First-principles data

Task: estimate the LAK on r²SCAN geometries result for an O atom (bonded to 2 Ga and 1 Zn; 3.52 Å from the defect) at interstitial H (charge -1; as H on metal; nearest metals In at 1.8 Å, In at 1.9 Å, Zn at 2.6 Å, Ga at 2.8 Å and In at 3.4 Å) in low-density amorphous InGaZnO₄ (5.24 g/cm³) (remark: such values missed their lab check; a learned potential made the glass; usually not the lowest form at this charge; includes a lasting rearrangement of the glass).
Answer: quadrupole coupling C_Q of ¹⁷O 4.81 MHz

Q: What does r2SCAN meta-GGA give for an O atom (bonded to 3 In and 1 Ga at 1.99 to 2.24 Å) in amorphous multicomponent oxide with In, Ga and Zn cations in a mole ratio of 4:1:1 (defect-free, quenched sample 4) (remark: such values missed their lab check; a learned potential made the glass)?
A: The quadrupole coupling C_Q of ¹⁷O is 2.96 MHz and the field-gradient asymmetry η is 0.71.